BiNbO4 [Cmc21], +1.5% biaxial strain in the (001) plane by DFT-HSE06 → lattice constant a 3.951 Å, lattice constant b 15.38 Å, lattice constant c 5.598 Å, density 7.145 g/cm³, mean distance to the nearest neighbour 2.006 Å, shortest distance from O to its first shell of neighbours 1.836 Å; vs lab value: unstrained BiNbO4 (phase not stated): density = 7.297 g/cm³ (from XRD lattice parameters)
LaFAt2 [R3m, rhombohedral] by r2SCAN+D3(BJ) → volume 32.9 Å³ per atom
Ni3Sn2Sb [P4/mmm] by DFT-HSE06 (remark: doubtful) → density of states within about 0.2 eV of the Fermi level 0.249 states/eV per atom
lanthanum ruthenium silicide (La3RuSi) [Pm-3m, cubic] by DFT-HSE06 → formation energy -0.25 eV per atom